First-principles data

## splitting of chemisorbed C₂H₂ into adsorbed CHC and a hydrogen adatom on Al-terminated Al₃Ta(110)
optB88-vdW//rev-vdW-DF2 results
remark: the same calculation in rev-vdW-DF2 missed its lab check
energy barrier for the surface reaction from the adsorbed initial state: 1.28 eV
saddle-point energy with respect to the gaseous reactant: -0.47 eV

## CH₃C(ads) → CH₃(ads) + C(ads) on mixed-terminated (Al/Rh) RhAl(110)
rev-vdW-DF2 results
remark: this method missed its lab check
energy barrier for the surface reaction from the adsorbed initial state: 1.98 eV

## reaction TiCp(NH)Cl* → TiCp(NH)* + Cl* on N/Ti-terminated TiN(100)
r²SCAN+rVV10//rev-vdW-DF2 results
remark: the same calculation in rev-vdW-DF2 missed its lab check
energy barrier for the surface reaction from the adsorbed initial state: 1.00 eV

## the reaction CH3CHNHCH3* → CH3CNHCH3* + H* on Ru(10-15)
rev-vdW-DF2 results
remark: this method missed its lab check
energy barrier for the surface reaction from the adsorbed initial state: 0.54 eV